Calculated properties

* trigonal Ti3CN (space group P3m1): r2SCAN+rVV10 atomic volume 12 A^3/atom
* γ′-AlNi3: r²SCAN K_0 203 GPa [experiment: bulk modulus = 179.3 GPa (L1_2)]